compound; symmetry; method; calculated E_gap [eV]
Co3AuSn2; P-3m1; PBEsol+SOC; 0.0